Task: estimate the GGA-PBEsol result for ZnO (wurtzite), Mg content 33.3% of cation sites ((0001) layer under equibiaxial strain of -1%, one Zn32Mg16O48 special quasi-random cell, domain-wall-free polarity inversion through the h-BN-like layered structure) (remark: the same calculation in r2SCAN+rVV10 missed its lab check; real films switch at far lower fields).
Answer: intrinsic E_c from the steepest slope of the path (forward) 28.1 MV/cm and E_c (intrinsic, max. path slope, backward) 28.1 MV/cm

Task: estimate the r2SCAN+rVV10 result for wurtzite Al0.75Sc0.25N doped with Ti (12.5% of cation sites), charge-compensated by cation vacancies (4.17% of cation sites) (stress-free, single Al28Sc12Ti6N48 special quasirandom structure, collective polarization reversal through the hexagonal-BN-like intermediate) (remark: this method missed its lab check; real films switch at far lower fields).
Answer: intrinsic E_c from the steepest slope of the path (forward) 5.6 MV/cm and E_c (intrinsic, max. path slope, backward) 7.5 MV/cm

Q: What does DFT-LDA give for Al0.67Sc0.33N (wurtzite), La content 8.33% of cation sites ((0001) layer under equibiaxial strain of -1%, one Al28Sc16La4N48 special quasi-random cell, domain-wall-free polarity inversion through the h-BN-like layered structure) (remark: the same calculation in r2SCAN+rVV10 missed its lab check; real films switch at far lower fields)?
A: The intrinsic E_c from the steepest slope of the path (forward) is 40.5 MV/cm and the E_c (intrinsic, max. path slope, backward) is 36.9 MV/cm.

Task: estimate the DFT-LDA result for wurtzite-structure GaN containing 16.7 at.% zinc and 16.7 at.% silicon relative to total cations (stress-free, single Ga32Zn8Si8N48 special quasirandom structure, collective polarization reversal through the hexagonal-BN-like intermediate) (remark: the same calculation in r2SCAN+rVV10 missed its lab check; real films switch at far lower fields).
Answer: intrinsic E_c from the steepest slope of the path (forward) 43.8 MV/cm and E_c (intrinsic, max. path slope, backward) 44.2 MV/cm

Q: What does r2SCAN meta-GGA give for the polar Pca2₁ phase of Hf0.5Zr0.5O2 with 6.25 cat.% Sc and F on 3.12% of anion sites (zero stress, single Hf15Zr15Sc2O62F2 SQS cell, homogeneous polarization switching with polar and spacer layers interchanged) (remark: the same calculation in r2SCAN+rVV10 missed its lab check; another path to the same state is lower; real films switch at far lower fields)?
A: The intrinsic E_c from the steepest slope of the path (forward) is 14.9 MV/cm and the E_c (intrinsic, max. path slope, backward) is 10.2 MV/cm.

Task: estimate the DFT-LDA result for Al0.67Sc0.33N (wurtzite), Ga content 16.7% of cation sites ((0001) layer under equibiaxial strain of 0%, one Al24Sc16Ga8N48 special quasi-random cell, domain-wall-free polarity inversion through the h-BN-like layered structure) (remark: the same calculation in r2SCAN+rVV10 missed its lab check; real films switch at far lower fields).
Answer: intrinsic E_c from the steepest slope of the path (forward) 21.1 MV/cm and E_c (intrinsic, max. path slope, backward) 21.1 MV/cm

Task: estimate the r2SCAN+rVV10 result for Al,Ta-codoped polar orthorhombic ZrO2 (Pca2₁) with 6.25% Al and 6.25% Ta on the cation sites (zero stress, single Zr28Al2Ta2O64 SQS cell, homogeneous polarization switching with polar and spacer layers interchanged) (remark: this method missed its lab check; another path to the same state is lower; real films switch at far lower fields).
Answer: intrinsic E_c from the steepest slope of the path (forward) 10.8 MV/cm and E_c (intrinsic, max. path slope, backward) 9.4 MV/cm

Task: estimate the r2SCAN+rVV10 result for vacancy-compensated Y-doped Pca2₁ Hf0.5Zr0.5O2, Y on 12.5% of cation sites and vacancies on 3.12% of O sites (stress-free, one Hf14Zr14Y4O62 SQS, homogeneous ferroelectric reversal, oxygen shifting across the cation planes via the Pbcm phase) (remark: this method missed its lab check; real films switch at far lower fields).
Answer: intrinsic E_c from the steepest slope of the path (forward) 21.2 MV/cm and E_c (intrinsic, max. path slope, backward) 29.3 MV/cm

Q: What does DFT-LDA give for vacancy-compensated Sc-doped Pca2₁ ZrO2, Sc on 6.25% of cation sites and vacancies on 1.56% of O sites ((001) layer under equibiaxial strain of 0%, one Zr30Sc2O63 special quasi-random cell, domain-wall-free polarization reversal through the tetragonal phase) (remark: the same calculation in r2SCAN+rVV10 missed its lab check; real films switch at far lower fields)?
A: The intrinsic E_c from the steepest slope of the path (forward) is 8.4 MV/cm and the E_c (intrinsic, max. path slope, backward) is 7.9 MV/cm.

Q: What does r2SCAN+rVV10 give for wurtzite GaN doped with Hf (18.8% of cation sites), charge-compensated by cation vacancies (6.25% of cation sites) (stress-free, single Ga36Hf9N48 special quasirandom structure, collective polarization reversal through the hexagonal-BN-like intermediate) (remark: this method missed its lab check; real films switch at far lower fields)?
A: The intrinsic E_c from the steepest slope of the path (forward) is 25.8 MV/cm and the E_c (intrinsic, max. path slope, backward) is 27.7 MV/cm.

Q: What does r2SCAN meta-GGA give for Sc,Nb-codoped polar orthorhombic Hf0.5Zr0.5O2 (Pca2₁) with 12.5% Sc and 12.5% Nb on the cation sites (cell relaxed to zero stress, single Hf12Zr12Sc4Nb4O64 SQS, all units switched together via the tetragonal structure) (remark: the same calculation in r2SCAN+rVV10 missed its lab check; real films switch at far lower fields)?
A: The intrinsic E_c from the steepest slope of the path (forward) is 11.0 MV/cm and the E_c (intrinsic, max. path slope, backward) is 12.5 MV/cm.

Task: estimate the r2SCAN+rVV10 result for the polar Pca2₁ phase of Hf0.5Zr0.5O2 with 3.12 cat.% Ta and N on 1.56% of anion sites (cell relaxed to zero stress, single Zr16Hf15TaO63N SQS, all units switched together via the tetragonal structure) (remark: this method missed its lab check; real films switch at far lower fields).
Answer: intrinsic E_c from the steepest slope of the path (forward) 13.9 MV/cm and E_c (intrinsic, max. path slope, backward) 14.8 MV/cm